When CoRu₄WMo₂ (C2/m) is calculated with OFR2, the calculated band gap is 0.00 eV.
We ran SevenNet-0 (machine-learned potential) on AuRb₄H₃ (Fmmm) and found that its formation energy is -0.15 eV/atom.
When AgNbSi₂ (P4/nmm) is calculated with r2SCAN meta-GGA, the calculated band gap is 0.00 eV.
We ran HSE06 hybrid DFT on Zn4SeTe2S (Cm) (-0.8% uniaxial strain along [001]) and found that its longest distance from Zn to its first shell of neighbours is 2.651 Å and its mean transverse strain is 0.228 %.